At the DFT (PBEsol) level, GaInSb2 (P3m1) (+2% strain along the [11-20] axis, no transverse cell relaxation) (remark: without LO-TO splitting) shows a top zone-centre optical mode of 201 cm⁻¹.